BF3 adsorbed on amorphous SiO2 with 4.1 OH per nm², coverage 0.69 per nm², intact by ωB97M-V//r2SCAN+rVV10 (remark: the same calculation in r2SCAN+rVV10 missed its lab check; one small patch, and a learned potential made the glass; the surface is metastable, as it has a lower form; at best metastable, as a reacted form is lower in r2SCAN+rVV10) -> adsorption energy (negative if bound) -0.73 eV